compound, system, method, remark, result
bare β-Si3N4(0001), "surface Si atom (bonded to 3 N, and to F of the adsorbate; 0.2 Å below the adsorbate-free surface's top heavy atom) beside reacted CF4 (split into CF2 (on N) and 2 × F (on Si)), coverage 0.67 per nm²", r2SCAN ΔSCF on r2SCAN+rVV10 geometries, "its lab check passed, but had no case like this; the surface is metastable, as it has a lower form; other products may be lower", "core-level Si 2p3/2 binding energy (from the vacuum level of the adsorbate-free surface, calibrated to one measured line) 106.71 eV; core-level Si 2p3/2 binding-energy shift (relative to the substrate's own line) -0.10 eV; initial-state part of the Si 2p3/2 shift (relative to the substrate's own line) -0.45 eV; final-state (screening) part of the Si 2p3/2 shift (relative to the substrate's own line) 0.35 eV"
"Si(100)-(2×1), with one Br on each dimer atom", "surface Si atom (bonded to 3 Si, and to O of the adsorbate; 2.1 Å below the adsorbate-free surface's top heavy atom) beside reacted MoO2Cl2 (turned into BrCl2MoO2 (with Br from the slab, on Si)), coverage 0.85 per nm²", PBEsol ΔSCF on r2SCAN+rVV10 geometries, "its lab check passed, but had no case like this; other products may be lower", "core-level Si 2p3/2 binding energy (from the vacuum level of the adsorbate-free surface, calibrated to one measured line) 105.45 eV; core-level Si 2p3/2 binding-energy shift (relative to the substrate's own line) 0.70 eV"